Calculated properties

Q: What does OFR2 give for the Fe-Pt-Ni compound Fe4PtNi (space group P6/mmm)?
A: The cell volume per atom is 11.7 Å^3/atom.

Task: estimate the DFT (PBEsol) result for the Co-Pd-Pt compound Co4Pd3Pt2 (space group C2/m).
Answer: D(E) averaged from about 0.2 eV below to about 0.2 eV above E_F 0.981 states/eV per atom, spin polarisation in the vicinity of the Fermi level -63.43 % and largest atomic spin magnetic moment 1.947 μ_B

Task: estimate the DFT (PBEsol) result for kyanite (Al2SiO5) (-1% equibiaxial strain in (001)) (remark: doubtful: a label or description may not fit the structure that was computed).
Answer: directionally averaged hole effective mass (harmonic mean) 2.297 mₑ, elastic strain energy 2.411 meV atom⁻¹ and average in-plane normal stress (+ tensile, − compressive) -3.855 GPa

Q: What does DFT (r2SCAN) give for the Mn-Fe-Ga compound Mn2Fe3Ga4 (space group P-3m1) (under an applied pressure of 12 GPa)?
A: The cell volume per atom is 12.2 Å^3/atom.

Task: estimate the TASK result for TlAuS2 (thallium gold sulfide) (space group Cmcm) (cell parameters taken from KAuS2).
Answer: computed band gap 1.16 eV

Q: What does MS-B86bl give for the Nb-Ni-Rh-Al compound NbNi2Rh3Al2 (space group P3m1)?
A: The D(E) averaged from about 0.2 eV below to about 0.2 eV above E_F is 0.676 states/eV per atom.

Task: estimate the mTASK result for the Ir-Rh-Zn-Al compound IrRhZnAl (space group P-43m).
Answer: computed band gap 0.00 eV

Q: What does MACE-MPA-0 (machine-learned potential) give for Fe2AlSi (space group P4/mmm)?
A: The Hill shear modulus is 129.3 GPa, the VRH-averaged elastic modulus E is 325.7 GPa, the elastic constant C11 is 367.4 GPa, the elastic constant C12 is 151.5 GPa, the elastic constant C13 is 159.6 GPa and the elastic constant C33 is 356.1 GPa.

Q: What does DFT (r2SCAN) give for Hf2Zr2CN3 (space group P3m1) (under an applied pressure of 4.5 GPa)?
A: The cell volume per atom is 11.8 Å^3/atom.

Q: What does r²SCAN+SOC give for Ca4Sb2S (space group I4/mmm)?
A: The formation energy from the elements is -1.49 eV atom⁻¹.

Q: What does hybrid DFT (HSE06) give for Bi2OS2 (space group P21/c)?
A: The formation energy from the elements is -0.57 eV atom⁻¹.

Task: estimate the DFT (PBEsol) result for In3GaP4 (indium gallium phosphide) (space group Amm2) (+1.5% equibiaxial strain in (001)).
Answer: lowest zone-centre optic mode frequency (negative when imaginary) 53.33 cm^-1

Task: estimate the MACE-MPA-0 (machine-learned potential) result for Be2SnGeSb4 (space group I-4).
Answer: formation energy from the elements 0.04 eV atom⁻¹

Q: What does PET-OMAD-S (machine-learned potential) give for Ba4N2S (space group Fd-3m) (remark: without LO-TO splitting)?
A: The highest optical phonon frequency at Γ is 345 cm^-1.

Task: estimate the HSE06+D3(BJ) result for C11H20N2Te3 (space group P1).
Answer: computed minimum direct band gap 2.118 eV

Task: estimate the HSE06+D3 result for C6H18AlCl3N2 (space group Pnma).
Answer: computed band gap 7.36 eV